Simulation summary

Formula; Symmetry; experimental value; Theory; Formation energy per atom [eV atom⁻¹]
CdZnSeS; Pca2_1; -; DFT (r2SCAN); -0.84
cubic antiperovskite Ca3SbN; -; -; r2SCAN+rVV10; -1.33
CsCu3Co4Ge2O12; Amm2; -; r2SCAN+U; -1.40
PdS2; C2/c; PdS2 (Pbca): formation enthalpy = -81.2 kJ/mol (298 K); r2SCAN+rVV10; -0.32
AlCrO3; P6_3/mmc; -; hybrid DFT (HSE06); -2.73
CaRhO3; I4/m; -; hybrid DFT (HSE06); -1.73
AuGaTe2; P-4m2; -; r2SCAN+rVV10; -0.20
Mg2Ti3O8; P6_3mc; -; DFT (r2SCAN); -3.21
Y2RuPd; P4/mmm; -; DFT (r2SCAN); -0.67
Zn12Sn12As6P17N; P1; -; r2SCANh; -0.25
Mn2InSbO6; P1; -; r2SCAN+U; -1.92
Si7C7H9; C2/m; -; DFT (r2SCAN); -0.14
KCuU2V2O12; Pc; -; DFT (r2SCAN); -2.70
ZnNiO3; R-3; -; r2SCAN+rVV10; -1.25
Cs2NiTe2S; P-1; -; r2SCAN+rVV10; -0.84
Cs2AgCl3; Pnma; -; r2SCAN+rVV10; -1.79